Computed values

At the r²SCAN level, the Sc-Ni-Ga compound ScNi$_4$Ga$_8$ [I4/mmm, tetragonal] shows a permittivity at 633 nm (ε1) of 2.0 and a permittivity at 633 nm (ε2) of 18.
According to r²SCAN, the Y-Cu-Ga-Al compound YCuGa$_2$Al [I$\bar{4}$m2, tetragonal] has a permittivity at 633 nm (ε1) of -1.3 and a permittivity at 633 nm (ε2) of 22.
At the r²SCAN level, magnesium nickel silicide (MgNiSi) [I4/mmm, tetragonal] shows a permittivity at 633 nm (ε1) of -3.0 and a permittivity at 633 nm (ε2) of 10.
At the r²SCAN level, La2MgZn4In3 [P-4m2] shows a permittivity at 633 nm (ε1) of -0.69 and a permittivity at 633 nm (ε2) of 22.
According to r²SCAN, the Ca-Ru-Zn compound Ca$_2$RuZn$_2$ [Immm, orthorhombic] has a permittivity at 633 nm (ε1) of -1.5 and a permittivity at 633 nm (ε2) of 16.
At the r²SCAN level, Pd3PtAu12 [P4/mmm] shows a permittivity at 633 nm (ε1) of -6.7 and a permittivity at 633 nm (ε2) of 14.
According to r²SCAN, magnesium iridium indium silicide (Mg$_4$Ir$_2$InSi) [P$\bar{6}$m2, hexagonal] has a permittivity at 633 nm (ε1) of -2.3 and a permittivity at 633 nm (ε2) of 16.
At the r²SCAN level, titanium vanadium platinum carbide (Ti$_2$VPtC) [P4/mmm, tetragonal] shows a permittivity at 633 nm (ε1) of 6.6 and a permittivity at 633 nm (ε2) of 24.